Simulation summary

compound & symmetry & case & method & remark & result \\
\hline
the gas-phase dissociative electron attachment e⁻ + GaH2(NH2) → GaH2⁻ + NH2 & - & - & PBE0-D3(BJ)//ωB97X-D3(BJ) & not checked against measurements & thermochemical threshold energy at 0 K 2.74 eV \\
ZrCl$_4$ on Si(100)-(2×1) with each dimer atom capped by a single H & - & associative (non-dissociative) adsorption at 0.85 nm⁻² & HSE06-D3//r²SCAN+rVV10 & not checked against measurements & adsorption energy (negative if bound) -0.71 eV \\
GaN:S (P6_3mc, N_S = 9.2×10²⁰ cm⁻³, substitutional on 2.08% of the N sublattice) & - & periodic neutral impurities, r2SCAN lattice of the undoped host, spin-orbit coupling neglected & LAK on r²SCAN geometries & not checked against measurements & Fermi level above the conduction band edge (undoped host with as many electrons in jellium) 1.137 eV \\
pair of neutral Fe and Se atoms in vacuum & - & lowest electronic state found, head-on collision, vs. center-of-mass energy & scalar-relativistic LDA & not checked against measurements & distance of closest approach (at 1000 eV) 0.556 Å; distance of closest approach (at 3000 eV) 0.3891 Å \\
amorphous indium gallium zinc oxide with an atomic ratio of In:Ga:Zn = 5:1:3 & - & Zn atom (neighbours O at 1.97, 2.04, 2.06 and 2.25 Å; H at 1.66 Å; nearest metal Zn at 2.98 Å; 1.66 Å from the defect) at interstitial H (charge -1; as H on metal; nearest metals Zn at 1.7 Å, Ga at 1.7 Å, Zn at 2.8 Å, Zn at 2.9 Å and Ga at 3.1 Å) & HSE06 ΔSCF on r²SCAN geometries & not checked against measurements; a learned potential made the glass; usually not the lowest form at this charge; includes a lasting rearrangement of the glass; without the cell's charged background, about 0.2 eV higher per unit of positive charge & core-level Zn 2p binding-energy shift (relative to its element's mean in the defect-free film) -0.24 eV \\
In$_2$O$_3$ in the amorphous phase & - & In atom (neighbours O at 2.05, 2.13, 2.16, 2.17 and 2.37 Å; H at 1.93 Å; nearest metal In at 3.03 Å; 1.93 Å from the defect) at interstitial H (charge -1; as H on metal; nearest metals In at 1.9 Å, In at 2.0 Å, In at 2.9 Å, In at 3.0 Å and In at 3.2 Å) & HSE06 on r²SCAN geometries & such values missed their lab check, which had only other elements; a learned potential made the glass; usually not the lowest form at this charge & quadrupole coupling C_Q of ¹¹⁵In 262 MHz; field-gradient asymmetry η 0.73 \\
SiCl$_2$* on Co/Si-terminated CoSi$_2$(110) & - & - & optB88-vdW//rev-vdW-DF2 & the same calculation in rev-vdW-DF2 missed its lab check & adsorption energy (negative if bound) -2.15 eV; formation energy (against HCl(g), SiH4(g) and H2(g)) -2.40 eV \\
Al(CH$_3$)$_3$Cl* + WCl$_4$* → Al(CH$_3$)$_2$Cl* + W(CH$_3$)Cl$_4$* on W(110) & - & - & rev-vdW-DF2 & this method missed its lab check; a bond is so stretched that an adsorbate may be little more than its pieces; the barrier may be far too high, as the path may not begin at the reactant's lowest pose; the path may not begin at the reactant's pose; only an estimate, as no saddle converged & activation barrier from the separately adsorbed reactants 1.77 eV \\
fluorinated (010)-oriented beta-phase Ga$_2$O$_3$, fluorine areal density 11.6×10¹⁴ cm⁻² & - & ligand transfer F* + HI → I* + HF, which hands I to a top Ga atom (originally bonded to 3 F and 2 O), 1.37 nm² surface cell & HSE06-D3(BJ)//r²SCAN+rVV10 & not checked against measurements; the surface is metastable, as it has a lower form & adsorption energy before reaction (negative if bound) -0.77 eV; reaction energy (from the separated reactants to the adsorbed products, before desorption) -1.36 eV; reaction energy (from the separated reactants to the separated products, in the surface's lowest form found) -1.01 eV \\
gas-phase protolysis WH2Cp2 + HI → WHCp2I + H2 & - & - & transition-state theory with Eckart tunneling on PW6B95-D3(BJ)//ωB97X-D3(BJ) & the same calculation in ωB97M-V missed its lab check on rates & log10 of the rate constant in cm³ molecule⁻¹ s⁻¹ (100 °C, high-pressure limit) -23.5; log10 of the rate constant in cm³ molecule⁻¹ s⁻¹ (200 °C, high-pressure limit) -21.2; log10 of the rate constant in cm³ molecule⁻¹ s⁻¹ (300 °C, high-pressure limit) -19.8; log10 of the rate constant in cm³ molecule⁻¹ s⁻¹ (400 °C, high-pressure limit) -18.7 \\
beta-Si$_3$N$_4$ & P6$_3$/m, no. 176 & silicon on the nitrogen site, charge +2, spin 1/2, on the N site with 3 Si at a mean 1.73 Å, about C1 symmetry, nucleus: Si with 3 N at 1.69 to 1.72 Å and 1 Si at 2.21 Å, 2.21 Å from the atom with the most spin & HSE06 & the isotropic part lacks core polarization & principal ²⁹Si hyperfine value (smallest in size) -16.0 MHz; principal ²⁹Si hyperfine value (middle in size) -16.3 MHz; principal ²⁹Si hyperfine value (largest in size) -28.9 MHz \\
Ti_In point defect close to the interface of amorphous HfO$_2$ on amorphous In$_2$O$_3$ & - & a-In$_2$O$_3$ side of interface 1, d = 3.0 Å & HISS & one site in one model; a metastable level in HSE06; the glass itself may hold the carrier; the same calculation in HSE06 missed its lab check & transition level above valence band of amorphous In2O3 (+3/+2) 2.51 eV \\
amorphous indium gallium zinc oxide with an atomic ratio of In:Ga:Zn = 1:1:2 & - & Zn atom (bonded to 4 O; 3.79 Å from the defect) at an O vacancy (charge 0; the missing O was bonded to 2 Ga and 1 Zn; nearest metals Ga at 1.6 Å, Ga at 1.6 Å, Zn at 2.4 Å, Zn at 3.2 Å and Zn at 3.6 Å) & r²SCAN & such values missed their lab check; a learned potential made the glass & quadrupole coupling C_Q of ⁶⁷Zn 13.8 MHz; field-gradient asymmetry η 0.80 \\
Mo$_2$C & Pbcn, no. 60 & vacancy-assisted cobalt migration, Mo-site substitution plus Mo vacancy, a < c < b cell convention & r²SCAN & this method missed its lab check; a lower path may be missing & activation energy of diffusion at a fixed vacancy concentration 2.33 eV \\
gas-phase dissociation BHMe2⁺ → BMe2 + H⁺ & - & - & ωB97M-V//ωB97X-D3(BJ) & not checked against measurements & dissociation energy at 0 K 7.73 eV \\
amorphous Ga-Zn oxide (Ga:Zn = 1:1) & - & Ga atom (neighbours O at 1.83, 1.86 and 1.89 Å; H at 1.58 Å; nearest metal Zn at 2.98 Å; 1.58 Å from the defect) at an O vacancy holding one H (charge -1; as H on metal; the missing O was bonded to 2 Ga and 1 Zn; nearest metals Ga at 1.9 Å, Zn at 1.9 Å, Ga at 2.4 Å, Zn at 3.2 Å and Ga at 3.3 Å) & r²SCAN ΔSCF & not checked against measurements; a learned potential made the glass; metals trap two of the electrons, and in HSE06 such forms are almost never as stable as charge +1; without the cell's charged background, about 0.2 eV higher per unit of positive charge & core-level Ga 2p binding-energy shift (relative to its element's mean in the defect-free film) -0.21 eV \\
Al-terminated L10 TiAl(110) with a flat, clean surface & - & primitive surface cell & r²SCAN + Boltzmann transport & this method missed its lab check on pure metals & diffuseness 1 - p of electron scattering (share of drift momentum lost, 0 if specular) 0.065; added resistivity times thickness per surface of a thick film (averaged over current directions) 1.07 μΩ cm nm; added resistivity times thickness per surface of a thick film (current along [1-10]) 1.51 μΩ cm nm; added resistivity times thickness per surface of a thick film (current along [001]) 0.63 μΩ cm nm; diffuseness 1 - p of electron scattering (share of drift momentum lost, 0 if specular) (before relaxation) 0.085; added resistivity times thickness per surface of a thick film (if it were fully diffuse) 16.43 μΩ cm nm \\
CH$_3$CH$_2$CH$_2$ adsorbed on the Si-terminated (10$\bar{1}$1) surface of hexagonal MoSi$_2$ & - & - & rev-vdW-DF2 & this method missed its lab check & formation energy (against CH4(g) and H2(g)) 1.16 eV \\
initially bare rutile TiO2(110), after replacing 0.9 O per nm² by 2 F each & - & reaction O(surface) + F2(g) → 2 F(surface) + 1/2 O2(g), 1.15 nm² cell & r²SCAN+rVV10 & not checked against measurements; a rebuilt layer, which a real surface needn't reach; sensitive to the slab's thickness & mean reaction energy (from zero up to this coverage) -5.20 eV \\
freestanding (11$\bar{2}$0)-oriented film of wurtzite AlN (P63mc, 10 cation layers thick) & - & double-sided H$_2$O adsorption, 1 per side per 27 Å² cell & r²SCAN+rVV10 & not checked against measurements & surface stress along the cell's 4.97 Å edge (positive if tensile) 0.31 N/m; surface stress perpendicular to the cell's 4.97 Å edge (positive if tensile) -0.81 N/m; magnitude of the shear surface stress along the cell's 4.97 Å edge 0.11 N/m \\
GaSb & F-43m & slip by 1/2[1-10] on (110) & r²SCAN & not checked against measurements & unstable stacking fault energy (relaxed only along the normal) 1294 mJ/m²; fraction of the slip at the energy's maximum (relaxed only along the normal) 0.5; greatest restoring stress (relaxed only along the normal) 9.86 GPa \\
AlAs & F$\bar{4}$3m, no. 216 & 1/2[1$\bar{1}$0](111) slip, shuffle-type slip, 2×10²⁰ h⁺/cm³ of free carriers & LDA on r²SCAN geometries & not checked against measurements & unstable stacking fault energy (relaxed only along the normal) 1049 mJ/m² \\
the reaction CH3CH2CH* → CH3CH2C* + H* on Rh(211) & - & - & rev-vdW-DF2 & - & C-H distance in the transition state (breaking bond) 1.40 Å; magnitude of the transition state's imaginary frequency (rigid slab) 337 cm-1; net Bader charge on the adsorbate in the transition state -0.22 e; zero-point correction to the forward barrier -0.11 eV \\
monoclinic HfO2 & P21/c & Cu on Hf's site, charge -2, spin 1/2, about C1 symmetry & HSE06 & - & net spin on all the Cu atoms 0.75 electrons; net spin on all the Hf atoms 0.01 electrons; net spin on all the O atoms 0.24 electrons \\